First-principles data

Q: What does r2SCAN+rVV10 give for the reaction HfCl4 → HfCl3* + Cl* at a full inhibitor layer of acetylacetone (enol) (bound by Hacac → C5H7O2* + ½ H2; 2.5 per nm²), less one molecule per cell, on bare Ru(0001) surface (1.57 nm² supercell)?
A: The r‡(Hf–Cl) for the reacting atoms is 3.09 angstrom, the r‡(Hf–Ru) for the reacting atoms is 2.72 angstrom and the r‡(Cl–Ru) for the reacting atoms is 3.38 angstrom.